Crystal; Space group; Case; Theory; net magnetization [μB per atom]
titanium vanadium aluminum carbide Ti₅VAlC₃; R3m; +0.5% [0001] uniaxial strain; PBEsol; 0.03